Compound & Space group & Theory & C11 [GPa] & C12 [GPa] & C13 [GPa] & C33 [GPa] & C44 [GPa] & C66 [GPa] \\
\hline
Cu-Ag compound Cu$_3$Ag & P4/nmm, #129 & r2SCAN & 178 & 104 & 138 & 142 & 73.0 & 55.5 \\